## YRu2Al2B [P4/mmm]
r2SCAN results
superconducting gap: 0.039 meV
London penetration depth: 59 nm
coherence length: 1800 nm
Sommerfeld coefficient with phonon enhancement: 8.2 mJ/(K² mol of formula units)
states of both spins at Fermi level: 0.42 per eV per atom
plasma energy: 3.9 eV

## CaLa4Te5 [I4/mmm]
r2SCAN results
superconducting gap: 0.043 meV
London penetration depth: 61 nm
coherence length: 1900 nm
Sommerfeld coefficient with phonon enhancement: 21 mJ/(K² mol of formula units)
states of both spins at Fermi level: 0.61 per eV per atom
plasma energy: 3.9 eV

## epsilon-Fe2N-type ditungsten carbide
r2SCAN results
superconducting gap: 2.2 meV
gap spread: 29 %
London penetration depth: 57 nm
coherence length: 22 nm
Sommerfeld coefficient with phonon enhancement: 8.1 mJ/(K² mol of formula units)
states of both spins at Fermi level: 0.54 per eV per atom

## Ge5Te6 [R-3m]
r2SCAN results
superconducting gap: 0.62 meV
gap spread: 38 %
London penetration depth: 88 nm
coherence length: 73 nm
Sommerfeld coefficient with phonon enhancement: 30 mJ/(K² mol of formula units)
states of both spins at Fermi level: 0.62 per eV per atom

## Sc2Mg2Ag [I4/mmm]
r2SCAN results
superconducting gap: 0.018 meV
London penetration depth: 57 nm
coherence length: 3900 nm
Sommerfeld coefficient with phonon enhancement: 11 mJ/(K² mol of formula units)
states of both spins at Fermi level: 0.64 per eV per atom
plasma energy: 4.1 eV

## Ni2ZnGe [Fm-3m]
r2SCAN results
superconducting gap: 0.27 meV
gap spread: 110 %
London penetration depth: 36 nm
coherence length: 340 nm
Sommerfeld coefficient with phonon enhancement: 6.7 mJ/(K² mol of formula units)
states of both spins at Fermi level: 0.44 per eV per atom

## La6Sn3O2 [I4/mmm]
r2SCAN results
superconducting gap: 0.028 meV
London penetration depth: 110 nm
coherence length: 1700 nm
Sommerfeld coefficient with phonon enhancement: 19 mJ/(K² mol of formula units)
states of both spins at Fermi level: 0.52 per eV per atom
plasma energy: 2.2 eV

## AgZnAl2 [R-3m]
r2SCAN results
superconducting gap: 0.039 meV
London penetration depth: 31 nm
coherence length: 4400 nm
Sommerfeld coefficient with phonon enhancement: 3.5 mJ/(K² mol of formula units)
states of both spins at Fermi level: 0.26 per eV per atom
plasma energy: 7.5 eV

## CrB-type HfAl [Cmcm]
PBEsol+SOC results
superconducting gap: 0.073 meV
London penetration depth: 52 nm
coherence length: 1000 nm
Sommerfeld coefficient with phonon enhancement: 3.7 mJ/(K² mol of formula units)
states of both spins at Fermi level: 0.55 per eV per atom
plasma energy: 4.6 eV

## Ti2V3C4 [C2/m]
r2SCAN results
superconducting gap: 0.13 meV
gap spread: 170 %
London penetration depth: 77 nm
coherence length: 330 nm
Sommerfeld coefficient with phonon enhancement: 13 mJ/(K² mol of formula units)
states of both spins at Fermi level: 0.44 per eV per atom

## SnTa3S6 [P6_3/mcm]
r2SCAN results
superconducting gap: 0.028 meV
London penetration depth: 98 nm
coherence length: 2300 nm
Sommerfeld coefficient with phonon enhancement: 8.1 mJ/(K² mol of formula units)
states of both spins at Fermi level: 0.25 per eV per atom
plasma energy: 2.4 eV

## BaPt2Ga4 [Immm]
r2SCAN results
superconducting gap: 0.029 meV
London penetration depth: 45 nm
coherence length: 4000 nm
Sommerfeld coefficient with phonon enhancement: 7.7 mJ/(K² mol of formula units)
states of both spins at Fermi level: 0.33 per eV per atom
plasma energy: 5.1 eV

## CaAg4Zn2 [I4/mmm]
r2SCAN results
superconducting gap: 0.020 meV
London penetration depth: 38 nm
coherence length: 6400 nm
Sommerfeld coefficient with phonon enhancement: 8.6 mJ/(K² mol of formula units)
states of both spins at Fermi level: 0.37 per eV per atom
plasma energy: 6.1 eV

## Sc4InS2 [Cmcm]
r2SCAN results
superconducting gap: 0.025 meV
London penetration depth: 85 nm
coherence length: 1800 nm
Sommerfeld coefficient with phonon enhancement: 15 mJ/(K² mol of formula units)
states of both spins at Fermi level: 0.65 per eV per atom
plasma energy: 2.7 eV

## TiOsP [P-62m]
PBEsol+SOC results
superconducting gap: 2.1 meV
gap spread: 27 %
London penetration depth: 110 nm
coherence length: 9.9 nm
Sommerfeld coefficient with phonon enhancement: 12 mJ/(K² mol of formula units)
states of both spins at Fermi level: 0.79 per eV per atom

## eta-Ti3Zn3O
r2SCAN results
superconducting gap: 0.51 meV
gap spread: 16 %
London penetration depth: 120 nm
coherence length: 45 nm
Sommerfeld coefficient with phonon enhancement: 20 mJ/(K² mol of formula units)
states of both spins at Fermi level: 0.76 per eV per atom